- gaseous SnCl3(NEtMe)⁺, doublet, cation of: trichloro(ethylmethylamido)tin: ωB97X-D3(BJ) (remark: the ion is at best metastable) ZPE correction 3.099 eV
- gaseous VCl3(NHMe), name: trichloro(methylamido)vanadium: ωB97X-D3(BJ) ZPE correction 1.593 eV
- gaseous SiHCl2Br, name: bromodichlorosilane: ωB97X-D3(BJ) ZPE correction 0.378 eV, ω$_{min}$ (harmonic) 144 cm^-1, highest harmonic vibrational frequency 2336 cm^-1
- gaseous TaCl2Br3⁻, doublet, anion of: tribromodichlorotantalum: ωB97X-D3(BJ) ZPE correction 0.127 eV, ω$_{min}$ (harmonic) 39 cm^-1, highest harmonic vibrational frequency 376 cm^-1
- gaseous RuH2(PF3)2⁺, doublet, rearranged, cation of: dihydridobis(trifluorophosphine)ruthenium: ωB97X-D3(BJ) ZPE correction 1.011 eV
- gaseous RhOF2⁻, triplet, anion of: difluorooxorhodium: ωB97X-D3(BJ) ZPE correction 0.152 eV
- gaseous InH3(CO)⁺, doublet, in loosely held pieces, cation of: carbonyltrihydridoindium: ωB97X-D3(BJ) ZPE correction 0.574 eV, ω$_{min}$ (harmonic) 120 cm^-1, highest harmonic vibrational frequency 2337 cm^-1
- gaseous Si(OMe)2(OEt)⁻, singlet, anion of: ethoxodimethoxosilicon: ωB97X-D3(BJ) ZPE correction 4.206 eV
- gaseous SbHBr, name: bromohydridoantimony: ωB97X-D3(BJ) ZPE correction 0.180 eV
- gaseous CrBr2⁻, sextet, anion of: chromium dibromide: ωB97X-D3(BJ) ZPE correction 0.037 eV
- gaseous Si(iBu)Cl3⁻, doublet, anion of: trichloro(isobutyl)silane: ωB97X-D3(BJ) ZPE correction 3.456 eV
- gaseous WOCl3⁻, triplet, anion of: trichlorooxotungsten: ωB97X-D3(BJ) ZPE correction 0.166 eV, ω$_{min}$ (harmonic) 46 cm^-1, highest harmonic vibrational frequency 1009 cm^-1